compound, space group, system, functional, result
YB3O6, C2, -, r2SCAN, heat of formation -2.93 eV per atom
NaCuZrSe3, #63, spin-paired calculation, r2SCAN, crystal density 5.20 g cm⁻³; E_coh 4.29 eV per atom
L12 ScGa3, -, -, r2SCAN, B_0 83 GPa
MnTiSe4, #10, -, r2SCAN+U+rVV10, magnetic moment 0.52 μB/atom